DFT results

We ran r²SCAN+rVV10 on the (101) surface of Ba4ORbSb3 in I4/mcm (terminated by a half layer of RbBa2 over Sb, from the bulk band edges) and found that its IP is 2.75 eV.
We ran HSE06 on the (010) surface of Ca2CoIrO6 in P21/c (ending in O over O, pattern: 1 of 2 that end so, from the bulk band edges) and found that its IP is 6.76 eV.
We ran HSE06 on the (110) surface of C10H8CoN2S2 in C2/c (terminated by H over H, C, C, H, CoN, N, CH, C, S and C2S, from the bulk band edges) and found that its IP is 5.51 eV.
We ran r²SCAN+rVV10 on the (100) surface of BaP4Te2 in Pnma (terminated by Te over Ba, from the bulk band edges) and found that its IP is 4.80 eV.